First-principles data

According to r2SCAN+rVV10, a (10-11)-oriented surface of Sc2Rb3Cl9 (R-3c, #167) (Cl (out of RbCl3) termination above RbCl2 (out of RbCl3), Sc, Cl, RbCl, Cl, Sc, RbCl3, RbCl3 and Sc) has a direction-averaged surface stress (tensile positive) of 0.2 N/m. According to r2SCAN+rVV10, the (100) surface of K2Na3SiP3 (Pnma) (ending in K over Na) has a direction-averaged surface stress (tensile positive) of 0.5 N/m.